Computed values

| formula | system | method | remark | result |
|---|---|---|---|---|
| bare Cu2O(111) surface | surface Cu atom (bonded to O, and to O of the adsorbate; 0.6 Å below the adsorbate-free surface's top heavy atom) beside intact adsorbed MeOH, at a coverage of 0.81/nm² | PBEsol ΔSCF on r2SCAN+rVV10 geometries | its lab check passed, but had no case like this; another termination may be more stable; the surface is metastable, as it has a lower form; includes a rearrangement of the slab; less sure for a transition metal in a compound | core-level Cu 2p3/2 binding-energy shift (relative to the substrate's own line) 0.28 eV |
| α-cristobalite SiO2(101) slab with single (Q3) silanols at a coverage of 4.9 nm⁻² | Cu atom (in C5H7CuO2; bonded to 2 O, and to O of the surface) of the adsorbed product of the step O-H* + Cu(acac)2 → O-Cu(acac)* + Hacac, at a coverage of 0.61/nm² | HSE06 ΔSCF on r2SCAN+rVV10 geometries | not checked against measurements; the product may have lower forms; less sure, as electrons probably drifted into a level that the hole pulls down; about the mean of a spin-split line; less sure for a transition metal in a compound | core-level Cu 2p3/2 binding-energy shift (relative to Cu bonded to 2 O and 2 C in gaseous Cu(hfac)(vtms)) 0.38 eV |